Computed values

Within r2SCAN+D3(BJ), C2H6N4Se2 (P21/c) is found to have a mh* (harmonic average over directions) of 1.426 mₑ.
Within rev-vdW-DF2, Bi4 O12 Sn3 (I4/mmm) (constrained to the Bi4Ti3O12 lattice) is found to have a mh* (harmonic average over directions) of 1.227 mₑ.
digallium trisulfide (I41md) was studied in DFT-PBEsol, where its mh* (harmonic average over directions) equals 0.598 mₑ.
Lu2 O7 Ta1 Y1 (Cmcm) was studied in DFT-PBEsol, where its mh* (harmonic average over directions) equals 1.612 mₑ.
C16H2Br2F10N4 (P-1) (2 GPa) was studied in vdW-DF2, where its mh* (harmonic average over directions) equals 2.591 mₑ.
C9H7P3 (P-1) (-1% biaxial strain parallel to (001)) was studied in rVV10, where its mh* (harmonic average over directions) equals 1.787 mₑ, its E_strain equals 0.166 meV per atom and its average in-plane normal stress (+ tensile, − compressive) equals -0.213 GPa.
As1 Ga5 P2 Sb2 (I-4m2) (-1% biaxial strain parallel to (001)) was studied in DFT-PBEsol (remark: doubtful: the gap is so narrow that the bands may be inverted), where its mh* (harmonic average over directions) equals 0.075 mₑ.
Within rVV10, carbon diselenide (P42/mnm) (remark: doubtful) is found to have a mh* (harmonic average over directions) of 0.949 mₑ.
Hf1 Mn1 O9 Sr3 Ti1 (P3m1) (constrained to the Ba3HfTiMnO9 lattice) was studied in DFT-PBEsol (remark: doubtful), where its mh* (harmonic average over directions) equals 3.171 mₑ.
Within WC, high-pressure clinoenstatite (magnesium metasilicate) (remark: doubtful) is found to have a mh* (harmonic average over directions) of 2.540 mₑ.
Cu2 O2 Sr1 (I41/amd) (+2.25% axial strain along [110] at fixed cross-section) was studied in DFT-PBEsol, where its mh* (harmonic average over directions) equals 0.732 mₑ, its E_strain equals 1.811 meV per atom and its applied uniaxial stress (σ > 0 for tension) equals 2.054 GPa.
Within WC, Mo1 Nb2 O8 (Cmm2) ((001)-plane biaxial strain: +3%, cell clamped out of plane) is found to have a mh* (harmonic average over directions) of 2.437 mₑ, an E_strain of 38.18 meV per atom and an average in-plane normal stress (+ tensile, − compressive) of 13.72 GPa.
C6H14F2N2O10Sn2 (P-1) (3 GPa) was studied in TASK (remark: doubtful), where its mh* (harmonic average over directions) equals 2.150 mₑ.
C2 F2 O4 Xe1 (C2/m) was studied in rMS-RPBEl (remark: doubtful), where its mh* (harmonic average over directions) equals 5.610 mₑ.
Within DFT (r2SCAN), HfWO5 (Cm) (remark: doubtful) is found to have a mh* (harmonic average over directions) of 5.811 mₑ.
Within DFT-PBEsol, Ba1 Cd1 Se4 Ti1 (P21/m) (constrained to the BaSrTiSe4 lattice) (remark: doubtful: a control may not isolate what it is meant to, or may not be quite as described) is found to have a mh* (harmonic average over directions) of 0.866 mₑ.